Calculated properties

| Formula | Case | Functional | Remark | Result |
|---|---|---|---|---|
| Ru(0001) surface with a full monolayer of hydrogen adsorbed at fcc sites | reaction Ru(tmm)(CO)3 → Ru(CO)3* + tmm* (Ru(tmm)(CO)3 = tricarbonyl(trimethylenemethane)ruthenium), A = 1.01 nm², P = 10 Pa | transition-state theory on rev-vdW-DF2//r2SCAN+rVV10 | this method missed its lab check on sticking probabilities; another reaction may be faster; the product can fall back, so it assumes a further step that takes 1 s; the saddle may be that of another motion; with estimated vibrations | log10 of the net rate per site in s⁻¹ at 150 °C, for this reaction in the absence of competing ones -22.0; log10 of the net rate per site in s⁻¹ at 250 °C, for this reaction in the absence of competing ones -20.5; log10 of the net rate per site in s⁻¹ at 350 °C, for this reaction in the absence of competing ones -19.4; log10 of the net rate per site in s⁻¹ at 450 °C, for this reaction in the absence of competing ones -18.6 |
| clean W(110) | reaction MoCl5 → MoCl5* (between the inhibitors) at a full inhibitor layer of pinacolborane (bound by HBpin → BC6H12O2* + ½ H2; 2.7 per nm²), A = 1.48 nm², P = 10 Pa | transition-state theory on r2SCAN+rVV10 | not checked against measurements; each molecule is taken to wait as the bound ion; from a constrained structure, not a true saddle; the adsorbed precursor is ionized, so this holds only at about one per cell; the inhibitors move aside, over an unknown barrier; the top may be a constrained point on the way into the layer; with estimated vibrations | log10 of the net rate per site in s⁻¹ at 250 °C, for this reaction in the absence of competing ones 1.3; log10 of the net rate per site in s⁻¹ at 400 °C, for this reaction in the absence of competing ones 3.6; log10 of the net rate per site in s⁻¹ at 550 °C, for this reaction in the absence of competing ones 4.0 |
| clean Cu(111) | reaction [C6H6N]* + Ru(dmpd)2 → dmpd* + [C6H6N]Ru(dmpd) (Ru(dmpd)2 = bis(2,4-dimethylpentadienyl)ruthenium) at a full inhibitor layer of aniline (bound by aniline → C6H6N* + ½ H2; 5.4 per nm²), less one molecule per cell,, A = 1.48 nm², P = 10 Pa | transition-state theory on rev-vdW-DF2//r2SCAN+rVV10 | not checked against measurements; a higher saddle may lie on the way; a surface atom is drawn up, over an unknown barrier; no saddle was found; the products lie above the transition state; with estimated vibrations | log10 of the net rate per site in s⁻¹ at 150 °C, for this reaction in the absence of competing ones -37.1; log10 of the net rate per site in s⁻¹ at 250 °C, for this reaction in the absence of competing ones -29.7; log10 of the net rate per site in s⁻¹ at 350 °C, for this reaction in the absence of competing ones -24.6 |
| clean TiN(100) | reaction SiH3(NSi2H6) → SiH2(NSi2H6)* + H*, A = 1.16 nm², P = 10 Pa | transition-state theory on rev-vdW-DF2//r2SCAN+rVV10 | this method missed its lab check on sticking probabilities; assumes that the H is carried off | log10 of the net rate per site in s⁻¹ at 150 °C, for this reaction in the absence of competing ones 1.4; log10 of the net rate per site in s⁻¹ at 250 °C, for this reaction in the absence of competing ones 1.6; log10 of the net rate per site in s⁻¹ at 350 °C, for this reaction in the absence of competing ones 0.8; log10 of the net rate per site in s⁻¹ at 450 °C, for this reaction in the absence of competing ones 0.3 |
| amorphous HfO2 with 6.7×10¹⁴ OH/cm² | reaction Hf(NMe2)4 → HfC8H24N4(H)* (in which the surface's O-H bond parts, with what it took from the surface in brackets; Hf(NMe2)4 = tetrakis(dimethylamido)hafnium) at a full inhibitor layer of phenylphosphonic acid (bound by PhPO3H2 + OH* → PC6H5O3* + H* + H2O; 3.3 per nm²), less one molecule per cell,, A = 1.19 nm², P = 10 Pa | transition-state theory on optB88-vdW//r2SCAN+rVV10 | not checked against measurements; from a constrained structure, not a true saddle; one patch of a glass that a learned potential made; the product can fall back, so it assumes a further step that takes 1 s; the top may be a constrained point on the way into the layer; with estimated vibrations | log10 of the net rate per site in s⁻¹ at 150 °C, for this reaction in the absence of competing ones -5.6; log10 of the net rate per site in s⁻¹ at 250 °C, for this reaction in the absence of competing ones -8.5; log10 of the net rate per site in s⁻¹ at 350 °C, for this reaction in the absence of competing ones -10.4 |
| β-Si3N4(0001) with 6.0 OH and 6.0 NH per nm², carrying the product of O-H* + Mo(NtBu)2(NMe2)2 → O-Mo(NtBu)2(NMe2)* + HNMe2 | reaction Mo(NtBu)2(NMe2)* + H2 → MoH(NtBu)2* + HNMe2, A = 1.50 nm², P = 10 Pa | transition-state theory on r2SCAN+rVV10 | not checked against measurements; the adsorbed and transition states count from slightly different forms of the surface; the precursor's own reaction is doubtful; the reference surface relaxed to a lower form; the slab has a lower form | log10 of the net rate per site in s⁻¹ at 150 °C, for this reaction in the absence of competing ones -14.1; log10 of the net rate per site in s⁻¹ at 250 °C, for this reaction in the absence of competing ones -10.9; log10 of the net rate per site in s⁻¹ at 350 °C, for this reaction in the absence of competing ones -8.7; log10 of the net rate per site in s⁻¹ at 450 °C, for this reaction in the absence of competing ones -7.2 |
| amorphous MoO3 with 4.1 OH per nm² (a model of molybdenum's native oxide), carrying the product of Ru(dmbd)(CO)3 → Ru(dmbd)(CO)2* + CO | reaction Ru(dmbd)(CO)2* + H2 → Ru(dmbd)(CO)(H2)* + CO, 1.46 nm² cell, gas at 10 Pa | transition-state theory on optB88-vdW//r2SCAN+rVV10 | not checked against measurements; from a constrained structure, not a true saddle; its electronic state is in doubt; one patch of a glass that a learned potential made; the precursor's own reaction is doubtful; with estimated vibrations | log10 of the net rate per site in s⁻¹ at 150 °C, for this reaction in the absence of competing ones -12.7; log10 of the net rate per site in s⁻¹ at 250 °C, for this reaction in the absence of competing ones -9.6; log10 of the net rate per site in s⁻¹ at 350 °C, for this reaction in the absence of competing ones -7.4; log10 of the net rate per site in s⁻¹ at 450 °C, for this reaction in the absence of competing ones -5.8 |
| amorphous SiO2 with 4.1×10¹⁴ OH/cm² | reaction O-H* + HfCl4 → O-HfCl3* + HCl at a full inhibitor layer of (dimethylamino)dimethyl(3,3,3-trifluoropropyl)silane (bound by SiMe2(C2H4CF3)(NMe2) + H* → SiC5H10F3* + C2H7N; 2.1 per nm²), A = 1.45 nm², P = 10 Pa | transition-state theory on optB88-vdW//r2SCAN+rVV10 | not checked against measurements; one patch of a glass that a learned potential made; the slab has a lower form; with estimated vibrations | log10 of the net rate per site in s⁻¹ at 150 °C, for this reaction in the absence of competing ones -1.1; log10 of the net rate per site in s⁻¹ at 250 °C, for this reaction in the absence of competing ones -1.0; log10 of the net rate per site in s⁻¹ at 350 °C, for this reaction in the absence of competing ones -0.8 |
| OH/H-terminated Si(100)-(2×1) (one of each per dimer, all OH on the same side of the dimer row) | reaction O-H* + Hf(MeCp)2Me(OMe) → O-Hf(MeCp)2Me* + MeOH (Hf(MeCp)2Me(OMe) = methoxo(methyl)bis(methylcyclopentadienyl)hafnium), A = 1.18 nm², P = 10 Pa | transition-state theory on r2SCAN+rVV10 | this method missed its lab check on sticking probabilities | log10 of the net rate per site in s⁻¹ at 150 °C, for this reaction in the absence of competing ones 1.8; log10 of the net rate per site in s⁻¹ at 250 °C, for this reaction in the absence of competing ones 0.5; log10 of the net rate per site in s⁻¹ at 350 °C, for this reaction in the absence of competing ones -0.3; log10 of the net rate per site in s⁻¹ at 450 °C, for this reaction in the absence of competing ones -0.9 |
| clean Mo(110) | reaction MoO2Cl2 → MoO2Cl2* (between the inhibitors) at a full inhibitor layer of butanethiol (bound by BuSH → C4H9S* + ½ H2; 5.9 per nm²), less one molecule per cell,, A = 1.54 nm², P = 10 Pa | transition-state theory on rev-vdW-DF2//r2SCAN+rVV10 | not checked against measurements; from a constrained structure, not a true saddle; the adsorbed precursor is ionized, so this holds only at about one per cell; the top may be a constrained point on the way into the layer; with estimated vibrations | log10 of the net rate per site in s⁻¹ at 250 °C, for this reaction in the absence of competing ones 2.1; log10 of the net rate per site in s⁻¹ at 400 °C, for this reaction in the absence of competing ones 1.5; log10 of the net rate per site in s⁻¹ at 550 °C, for this reaction in the absence of competing ones 1.2 |
| clean Pt(111) | reaction Ru(acac)2(CO)2 → Ru(acac)2(CO)* + CO* (Ru(acac)2(CO)2 = bis(acetylacetonato)dicarbonylruthenium), A = 1.67 nm², P = 10 Pa | transition-state theory on r2SCAN+rVV10 | this method missed its lab check on sticking probabilities; the adsorbed molecule has a nearly broken bond; the product can fall back, so it assumes a further step that takes 1 s; with estimated vibrations | log10 of the net rate per site in s⁻¹ at 150 °C, for this reaction in the absence of competing ones 2.6; log10 of the net rate per site in s⁻¹ at 250 °C, for this reaction in the absence of competing ones 3.8; log10 of the net rate per site in s⁻¹ at 350 °C, for this reaction in the absence of competing ones 3.4; log10 of the net rate per site in s⁻¹ at 450 °C, for this reaction in the absence of competing ones 2.9 |
| clean TiC(100) | reaction Mo(CO)6 → Mo(CO)5* + CO*, A = 1.21 nm², P = 10 Pa | transition-state theory on optB88-vdW//r2SCAN+rVV10 | r2SCAN+rVV10 missed its lab check on sticking probabilities; the product can fall back, so it assumes a further step that takes 1 s; the saddle may be that of another motion | log10 of the net rate per site in s⁻¹ at 150 °C, for this reaction in the absence of competing ones -2.2; log10 of the net rate per site in s⁻¹ at 250 °C, for this reaction in the absence of competing ones -5.0; log10 of the net rate per site in s⁻¹ at 350 °C, for this reaction in the absence of competing ones -6.9; log10 of the net rate per site in s⁻¹ at 450 °C, for this reaction in the absence of competing ones -8.3 |
| amorphous Al2O3 with 7.2×10¹⁴ OH/cm² | reaction MoCl5 → MoCl4* + Cl* at a full inhibitor layer of benzoic acid (bound by PhCOOH + OH* → C7H5O2* + H2O; 4.5 per nm²), A = 1.11 nm², P = 10 Pa | transition-state theory on r2SCAN+rVV10 | not checked against measurements; from a constrained structure, not a true saddle; one patch of a glass that a learned potential made; the final products' energy is unknown; the slab has a lower form; with estimated vibrations | log10 of the net rate per site in s⁻¹ at 250 °C, for this reaction in the absence of competing ones -42.5; log10 of the net rate per site in s⁻¹ at 400 °C, for this reaction in the absence of competing ones -33.5; log10 of the net rate per site in s⁻¹ at 550 °C, for this reaction in the absence of competing ones -27.8 |
| disordered RuO2 layer on Ru(0001), with 3.8 OH per nm² (a model of ruthenium's native oxide) | reaction Ru(EtCp)2 → C14H17Ru* + H* (by C-H scission; Ru(EtCp)2 = bis(ethylcyclopentadienyl)ruthenium) at a full inhibitor layer of (dimethylamino)trimethylsilane (bound by SiMe3(NMe2) + H* → SiC3H9* + C2H7N; 2.5 per nm²), 1.57 nm² cell, gas at 10 Pa | transition-state theory on r2SCAN+rVV10 | not checked against measurements; a product has no bond to the surface, and might desorb; from a constrained structure, not a true saddle; one patch of a glass that a learned potential made; the product can fall back, so it assumes a further step that takes 1 s; with estimated vibrations | log10 of the net rate per site in s⁻¹ at 150 °C, for this reaction in the absence of competing ones -30.1; log10 of the net rate per site in s⁻¹ at 250 °C, for this reaction in the absence of competing ones -27.1; log10 of the net rate per site in s⁻¹ at 350 °C, for this reaction in the absence of competing ones -25.1 |